orthorhombic VFeMnGeN in Fmmm / SevenNet-0 (machine-learned potential) (remark: doubtful) / formation energy referenced to the I4/mcm phases of Fe2MnGeN and V2MnGeN -2.157 meV/atom